DFT results

* Cs2O2 (Immm): r²SCAN+rVV10 with HSE06 band edges (remark: only lower bounds) p-type pinning level above the valence band edge -0.45 eV, E<sub>C</sub> − E<sub>F</sub> at the n-type dopability limit 1.06 eV
* Tb<sub>3</sub>CuSnS<sub>7</sub> (P6<sub>3</sub>, #173): r²SCAN with HSE06 band edges p-type pinning level above the valence band edge 0.43 eV, E<sub>C</sub> − E<sub>F</sub> at the n-type dopability limit 0.82 eV
* Ba<sub>2</sub>CaAl<sub>2</sub>P<sub>4</sub> (C2/m, #12): r²SCAN+rVV10 with HSE06 band edges (remark: only lower bounds) p-type pinning level above the valence band edge -0.61 eV, E<sub>C</sub> − E<sub>F</sub> at the n-type dopability limit -0.81 eV
* Ag2MgSiTe4 (No. 121): r²SCAN+rVV10 with HSE06 band edges p-type pinning level above the valence band edge 0.10 eV, E<sub>C</sub> − E<sub>F</sub> at the n-type dopability limit 0.85 eV
* Zn<sub>2</sub>SnO<sub>4</sub> (P4<sub>1</sub>22, #91): r²SCAN with HSE06 band edges p-type pinning level above the valence band edge 1.63 eV, E<sub>C</sub> − E<sub>F</sub> at the n-type dopability limit -0.68 eV
* CaTa<sub>2</sub>O(P<sub>4</sub>O<sub>13</sub>)(P<sub>2</sub>O<sub>7</sub>) (C2/m, #12): r²SCAN with HSE06 band edges p-type pinning level above the valence band edge 1.93 eV
* HoAsO<sub>4</sub> (I4<sub>1</sub>/amd, #141): r²SCAN with HSE06 band edges (remark: only lower bounds) p-type pinning level above the valence band edge 1.14 eV, E<sub>C</sub> − E<sub>F</sub> at the n-type dopability limit 0.56 eV
* ZnBeTe<sub>2</sub> (Pmn2<sub>1</sub>, #31): r²SCAN+rVV10 with HSE06 band edges p-type pinning level above the valence band edge -0.93 eV, E<sub>C</sub> − E<sub>F</sub> at the n-type dopability limit 0.97 eV